CuGaAsCl in I212121 by HSE06 (remark: doubtful: the step to a band edge, which was taken from another method's bands, may not hold here) -> calculated min. direct gap 1.375 eV
pyrite-type PtSb2 in Pa-3 by PW91 -> D(E) averaged from about 0.4 eV below to about 0.4 eV above E_F 0.209 states/eV per atom
Ta2Nb2WC5 in R-3m, +2% biaxial strain in the (0001) plane by PBEsol (remark: doubtful: the k-mesh, or the interpolation on it, may be too coarse) -> D(E) averaged from about 0.2 eV below to about 0.2 eV above E_F 0.382 states/eV per atom
CsVBr3 in P63/mmc, (10-10) in-plane biaxial strain of +4.5%, no out-of-plane cell relaxation by r2SCAN (remark: not the ground state) -> net magnetization 0.6 μ_B/atom
Na2SnPbI6 in P4/mmm by PBE+D3(BJ) (remark: doubtful: it includes the strain energy of another functional's geometry) -> formation energy from the elements -0.9 eV/atom
delafossite CuInO2, (0001) in-plane biaxial strain of +2.25% by PBE0 -> calculated min. direct gap 3.061 eV
WAl4 in I4/m, -1.2% biaxial strain in the (100) plane by PBE (remark: doubtful: the cells may differ in a second way, such as a distortion that only some of them made, so their differences needn't come from the stated change) -> crystal density 6.282 g/cm3, average nearest-neighbor distance ⟨d_NN⟩ 2.666 Å, shortest Al nearest-neighbour distance 2.624 Å, first-shell Al bond distance (max.) 3.112 Å, relative change in the (100) interplanar spacing 2.165 % [observed: unstrained WAl4 (Cm): density 6.04 g/cm³ (X-ray)]
Ba3Sn2TiO9 in P4/mmm, -1.6% biaxial strain in the (100) plane by PET-MAD-S 1.6+D3(BJ) (machine-learned potential) -> atomic volume 13 Å³ per atom